DFT results

Within PBEsol on HSE06 geometries, the complex formed by Ti on the In site and Mg on the In site (TiIn–MgIn) in bixbyite In₂O₃ (charge +1, spin 1/2, on the In site with 6 O at a mean 2.18 Å and the In site with 6 O at a mean 2.19 Å, about C1 symmetry, nucleus: Ti with 6 O at 1.93 to 2.06 Å, part of the defect, 1.93 Å from the atom with the most spin) (remark: transition-metal guests' couplings missed their lab check; a lower, rearranged state exists; much of the isotropic part may be the PAW potential's error; the orbital term is left out, and may be large) is found to have an isotropic part of the ⁴⁷Ti hyperfine tensor of 4.29 MHz.

The reaction O-Ga(NMe2)2* + H2O → O-Ga(NMe2)(OH)* + HNMe2 (co-reactant's ligand exchange; following O-H* + Ga(NMe2)3 → O-Ga(NMe2)2* + HNMe2; the grafted Ga is bonded to one O and one OH of the surface) on (101)-oriented alpha-cristobalite SiO₂ with a silanol number of 4.9 OH/nm2 (all single silanols) (1.63 nm² cell) was studied in RPBE//r2SCAN+rVV10 (remark: not checked against measurements), where its adsorption energy E_ads of the reactant (negative = exothermic) equals -0.41 eV, its reaction energy from separated reactants to separated products equals -0.50 eV, its net energy change from isolated reactants to isolated products at the most favorable site examined equals -0.53 eV, its ΔE (separated reactants → adsorbed products, before desorption) equals -1.12 eV and its energy change on desorption of the product molecule (adsorbed → gas) equals 0.62 eV.

A C atom (bonded to 3 H and N; one of 6 alike) of intact adsorbed HfCp(NMe2)3 on clean C54-TiSi₂(001) (coverage 0.64 per nm²) was studied in r2SCAN+rVV10 (remark: the thin slab distorts; the surface is metastable, as it has a lower form; partly dissociated, with a bond stretched by over 18%; at best metastable, as a reacted form is lower), where its height relative to the topmost heavy atom of the surface before adsorption equals 2.9 Å.

Within r²SCAN, the complex formed by the H interstitial and N on the As site (Hᵢ–N_As) in ZB GaAs (charge 0, C3v symmetry) is found to have a defect bond length d_H-N from a single-k-point calculation in the 64-site supercell of 1.047 Å and a total spin magnetic moment of 1 μ_B.

a shorted MIM structure with cobalt-terminated CoAl(001) plates and a (001)-oriented P4mm PbZr₀.₅Ti₀.₅O₃ insulator (17 cation planes thick, ending in PbO, ordered alloy, CsCl-type CoAl strained to fit the film, abrupt single-domain model) was studied in HSE06 band edges on the r2SCAN+rVV10 line-up (remark: this method missed its lab check; sensitive to spin), where its electron Schottky barrier height with polarization pointing away from the interface equals 1.48 eV, its electron SBH at the interface on the head side of the polarization vector equals 0.77 eV, its hole barrier height for polarization directed away from the interface equals 2.05 eV and its Φp (P pointing toward the interface) equals 2.77 eV.

A Ga atom (neighbours O at 1.79, 1.86, 1.90 and 1.91 Å; nearest metal Ga at 3.10 Å; 6.5 Å from the defect) at an O vacancy holding one H (charge 0; as H on metal; the missing O was bonded to 3 Ga; nearest metals Ga at 1.5 Å, Ga at 2.0 Å, Ga at 3.0 Å, Ga at 3.2 Å and Ga at 3.3 Å) in amorphous-phase Ga₂O₃ was studied in r²SCAN (remark: a learned potential made the glass; this form is never the stable one in HSE06), where its integrated s spin density within the atom's PAW sphere equals 0.010 electrons, its p component of the local spin magnetization in the PAW sphere equals 0.010 electrons and its local d spin magnetization in the PAW sphere equals 0.001 electrons.

Within r2SCAN with semicore states, an O atom (bonded to 3 In and 1 Ga at 1.87 to 2.28 Å) in indium gallium oxide (amorphous, 1 In per 2 Ga) (defect-free, quenched sample 5) (remark: such values missed their lab check; a learned potential made the glass) is found to have a ¹⁷O NMR quadrupolar coupling parameter C_Q of 2.66 MHz.

Within PBEsol on r2SCAN geometries, Ag diffusion by exchange with a vacancy in TaN [#189] (on Ta's site, paired with a vacancy of Ta, rich limits set by the pure elements or spontaneous vacancies, ignoring other compounds) (remark: the same calculation in r2SCAN missed its lab check; may not be converged with the cell's size; diffusion in real samples may be far faster) is found to have an Ea for diffusion, equilibrium cv, Ta-rich of 7.13 eV and an Ea for diffusion, equilibrium cv, N-rich of 4.44 eV.

the reaction C2H2* → 2 CH* on Al-terminated NiAl(100) was studied in rev-vdW-DF2, where its C–C distance at the transition state (breaking bond) equals 2.55 Å, its magnitude of the imaginary vibrational wavenumber at the saddle point, slab kept rigid equals 320 cm^-1, its Q_ads^TS (Bader, net) equals -3.01 e and its ZPVE correction to the forward barrier height equals -0.09 eV.

A C atom (bonded to 3 C and Pt) of intact adsorbed Pt(MeCp)Me3 on pristine Co(0001) (coverage 1.19 per nm²) was studied in r2SCAN ΔSCF on r2SCAN+rVV10 geometries (remark: its lab check passed, but had no case like this; at best metastable, as a reacted form is lower), where its C 1s binding energy (referenced to the Fermi level, calibrated to one measured line) equals 285.16 eV.

In_i in amorphous Ta₃₆Si₁₄N₅₀ (relaxed from the largest voids, mean over sites) was studied in RPBE on r2SCAN geometries (remark: the same calculation in r2SCAN missed its lab check; a learned potential made the glass; other atoms move most in some hops; the glass settled further at some sites; an estimate, as the glass settled further at some sites; single hops understate the barrier to diffusion), where its E_sol at the saddle point of the easiest hop, referenced to bulk In equals 3.55 eV.

The complex formed by N on the O site and Ga on the Zn site (NO–GaZn) in wurtzite ZnO [#186] (charge +1, spin 1/2, about Cs symmetry, nucleus: Zn with 3 O at 1.93 to 1.94 Å and 1 N at 2.15 Å, 2.15 Å from the atom with the most spin) was studied in HSE06 (remark: the isotropic part lacks core polarization), where its isotropic hyperfine coupling constant of ⁶⁷Zn equals -26.0 MHz and its Zn-67 anisotropic HFCC A_dip (A∥ = A_iso + 2A_dip) equals 8.90 MHz.